Sn$_{2}$SiGe$_{3}$ in P3m1 (under biaxial strain of +1% in the (0001) plane) was studied in PBEsol, where its lattice strain Δd/d$_{0}$ of the (0001) planes equals -0.463 %.
Mg6S4TeSe in P3 (-3.6% biaxial strain in the (0001) plane) was studied in PBEsol, where its lattice strain Δd/d$_{0}$ of the (0001) planes equals 3.602 %.
La$_{2}$PbTiO$_{6}$ in R$\bar{3}$ (under biaxial strain of +2.4% in the (0001) plane) was studied in PBE, where its lattice strain Δd/d$_{0}$ of the (0001) planes equals -1.043 %.
Pb$_{5}$SiC$_{2}$ in P3m1 (under biaxial strain of -0.75% in the (0001) plane) was studied in PBEsol, where its lattice strain Δd/d$_{0}$ of the (0001) planes equals 0.736 %.
LaNdH$_{6}$ in R$\bar{3}$m (under biaxial strain of -0.75% in the (0001) plane) was studied in LDA, where its lattice strain Δd/d$_{0}$ of the (0001) planes equals 0.247 %.
Cd$_{2}$AsCl in P3m1 (under biaxial strain of +1.2% in the (0001) plane) was studied in PBE, where its lattice strain Δd/d$_{0}$ of the (0001) planes equals -1.216 %.
2H delafossite CuGaO$_{2}$ (under biaxial strain of -1.5% in the (0001) plane) was studied in PBE, where its lattice strain Δd/d$_{0}$ of the (0001) planes equals 0.617 %.
Li$_{8}$VO$_{6}$ in R$\bar{3}$ (under biaxial strain of -1% in the (0001) plane) was studied in PBE, where its lattice strain Δd/d$_{0}$ of the (0001) planes equals 0.660 %.